gas-phase reaction Zr(OMe)3(OEt) → Zr(OMe)2(OEt) + OMe
functional: PBE0-D3(BJ)
r(Zr-O), leaving ligand, reactant geometry: 1.926 Å
cumulative Wiberg-Mayer bond order of the leaving ligand to the remaining fragment: 0.95
relaxed force constant of the bond that breaks: 377 N/m
Σq_Bader over the atoms of the leaving ligand, reactant state: -0.66 e
De to unrelaxed fragments: 494 kJ/mol

a-InGaZnO (In:Ga:Zn = 5:1:6), In atom (bonded to 6 O at 2.08 to 2.44 Å), defect-free, melt-quenched sample 1
functional: r²SCAN
remark: such values missed their lab check, which had only other elements; a learned potential made the glass
¹¹⁵In nuclear quadrupole coupling constant (C_Q): -204 MHz
ηQ: 0.33

Pd2Si (space group P-62m, #189), off-stoichiometric, +0.2 at.% Pd
functional: r2SCAN + dilute-defect thermodynamics
remark: this method missed its lab check on diffusion in compounds; may not be converged with the cell's size; the crystal distorts easily, so it may depend on the cell
effective activation energy for diffusion along c via the Pd antisite-vacancy pair at 300 °C (formation + migration): 0.72 eV

wurtzite Al0.75Sc0.25N with substitutional Mg (4.17% of cations) and substitutional O (4.17% of anions), zero pressure, one Al34Sc12Mg2N46O2 SQS
functional: LDA
remark: not checked against measurements
a-axis lattice constant: 3.210 Å
c: 4.945 Å